At the PBEsol level, an iron atom occupying a gallium lattice site (site 3 of 3) in Ga3InN4 (space group P3m1, #156) (1 out of 12) (remark: doubtful) shows a substitutional energy of 2.19 eV.

At the SCAN level, Hf substituting for Y in rock-salt YN (space group Fm-3m) (1 in 16) (remark: doubtful: it includes the strain energy of another functional's geometry) shows a substitutional energy of -0.16 eV.

At the PBE level, Li substituting for Cu in theta-Al2Cu (space group I4/mcm) (1 in 8) (remark: doubtful: it includes the strain energy of another functional's geometry) shows a substitutional energy of 0.56 eV.

According to PBE, Cd substituting for Ga in AlScGaN3 (space group I4mm) (1 in 5) (remark: doubtful: it includes the strain energy of another functional's geometry) has a substitutional energy of 2.68 eV.